Calculations on Sr$_3$Bi$_2$O [Cmcm, No. 63] with HSE06 yield a computed VBM–CBM gap of 0.0 eV.
Calculations on Er2Mo4Mn3B6 [R-3m] with r2SCAN (remark: 4f levels left out) yield a computed VBM–CBM gap of 0.0 eV.
Calculations on CsLiCl2 [P4/nmm] with PBE0 yield a computed VBM–CBM gap of 7.1 eV.
Calculations on MnGaAlTe$_3$Se [P3m1, No. 156] with HSE06 yield a computed VBM–CBM gap of 0.0 eV.